Calculated properties

BaAsF(001) surface in Cmcm, film 6.5 angstroms in thickness by vdW-DF (remark: doubtful: it includes the strain energy of another functional's geometry) → surface energy 0.58 J/m^2
FeCo$_4$Ni$_8$(110) surface in C2/m, film 9.5 angstroms in thickness by LDA (remark: doubtful: it includes the strain energy of another functional's geometry) → surface energy 3.48 J/m^2
Sr2Sn3O8 in C2/m by PBEsol → isotropic shear modulus μ (Hill approximation) 44.17 GPa, E$_{Hill}$ 116.8 GPa, isotropic Poisson ratio (VRH) 0.322, polycrystalline longitudinal elastic wave velocity v$_l$ 5.451 km/s, transverse acoustic velocity v$_T$ in polycrystalline form 2.793 km/s
ordered In$_{0.25}$Ga$_{0.75}$Se in Pmm2, point defect I$_{\mathrm{Se}}$ (site 2 of 4), 1/16 substitution by HSE06+D3(BJ) (remark: doubtful: it includes the strain energy of another functional's geometry) → energy of substitution 1.45 eV
ordered Mg$_{0.2}$Cd$_{0.8}$Se(100) surface in I$\bar{4}$, film 4.8 angstroms in thickness by HISS → computed lowest direct band-gap energy E$_{dir}$ 2.883 eV
CaAu$_5$Al in I$\bar{4}$m2 by HSE06 → computed band gap 0.00 eV
HfTaSe$_2$Te$_2$ in Cm, two-dimensional (2D) nanosheet, 2-layer by r2SCAN+D3(BJ) → mean nearest-neighbour distance 2.681 Å, z$_{max}$ − z$_{min}$ of the atomic positions 9.959 Å, average layer spacing d$_{avg}$ 6.553 Å
CoNi$_2$ in Immm by MEAM (force field) → lowest optical-branch frequency at the BZ center (negative for an imaginary mode) 197.1 cm⁻¹